Simulation summary

Formula  Symmetry  Functional  Theoretical bandgap [eV]
CuAuCrO<sub>5</sub>  No. 11  r2SCAN+U  0.00
SiI<sub>3</sub> (hexaiododisilane)  No. 148  HSE06  3.88
BiTaCl<sub>8</sub>  No. 15  HSE06  3.39
Co<sub>3</sub>TiS<sub>5</sub>  No. 164  r2SCAN+rVV10  0.00
V2RuGe6  C222  r2SCAN  0.00
Ga<sub>2</sub>MoO<sub>6</sub>  No. 193  r2SCAN  1.59
Na<sub>3</sub>P (sodium phosphide)  No. 59  LAK  1.58
MgCd<sub>2</sub>Ge<sub>3</sub>P<sub>6</sub>  No. 122  HSE06  2.01
Bi<sub>2</sub>ZnFeTe<sub>5</sub>  No. 10  r2SCAN+rVV10  0.17
ScSbO<sub>4</sub>  No. 109  r2SCAN  2.00
TaVB<sub>2</sub>C  No. 156  r2SCAN  0.00
KTlHg<sub>2</sub>Te<sub>4</sub>  No. 121  r2SCAN+rVV10  0.00
Y<sub>2</sub>NiSiO<sub>6</sub>  No. 2  r2SCAN+U  3.14
Ba<sub>2</sub>NiO<sub>4</sub>  No. 139  r2SCAN  0.00
BeSiO<sub>3</sub>  No. 167  DD-r2SCANH  10.03
TaReB  No. 46  r2SCAN  0.00